First-principles data

Task: estimate the DFT (r2SCAN) result for CuIn2Al3O8 [Cm] (remark: doubtful: it includes the strain energy of another functional's geometry).
Answer: formation energy -2.36 eV per atom

Q: What does PBE+D3(BJ) give for HfZr3Se8 [P-3m1, trigonal] (+1.6% biaxial strain in the (0001) plane, other dimensions held) (remark: without LO-TO splitting)?
A: The highest zone-center phonon frequency is 247 cm⁻¹.

Q: What does DFT (r2SCAN) give for La2IrIn8 [P4/mmm] (+1.2% biaxial strain in the (001) plane)?
A: The density of states within about 0.4 eV of the Fermi level is 0.392 states/eV per atom, the energy relative to the unstrained cell is 3.063 meV/atom and the mean in-plane stress, positive in tension is 1.529 GPa.

Task: estimate the PET-OMat-S (machine-learned potential) result for HgMnSSe [R3m].
Answer: shear modulus (Hill average) 7.55 GPa, Young's modulus (Hill average) 19.76 GPa, elastic constant C11 61.75 GPa, elastic constant C12 14.86 GPa, elastic constant C13 6.57 GPa and elastic constant C33 14.22 GPa

Q: What does hybrid DFT (HSE06) give for an ultrathin sheet of HfSSe (+1.6% uniaxial strain along a shortest lattice vector, other dimensions held)?
A: The calculated smallest direct gap is 1.646 eV.

Task: estimate the PBEsol+U result for an ultrathin sheet of vanadium disulfide (+3% biaxial strain in its plane).
Answer: net magnetic moment 0.33 μB per atom

Task: estimate the DFT-LDA result for VPt3 [Pm-3m].
Answer: elastic Debye temperature 364.7 K

Q: What does r2SCAN+rVV10 give for CoAgAlSb [Pmn2_1, orthorhombic]?
A: The density of states within about 0.2 eV of the Fermi level is 0.522 states/eV per atom.

Task: estimate the GW (G₀W₀@PBE) result for InAlSb2 [P-4m2, tetragonal] (-2.25% biaxial strain in the (001) plane).
Answer: calculated smallest direct gap 1.248 eV

Task: estimate the DFT (PBEsol) result for CoAuAg2 [Pmm2] (spins alternating (010) planes).
Answer: density 12.79 g/cm³ and mean distance to the nearest neighbour 2.725 Å

Q: What does DFT (PBEsol) give for Ni4SiGe3 [Cm, monoclinic]?
A: The mean distance from the Ni site to its 10 nearest neighbours is 2.468 Å.

Task: estimate the DFT-LDA result for WMoN2 [Pmm2, orthorhombic] (-2% uniaxial strain along [100]) (remark: doubtful: the average over energy may be far from the value at the Fermi level itself, and can even change the other way).
Answer: density of states within about 0.2 eV of the Fermi level 0.514 states/eV per atom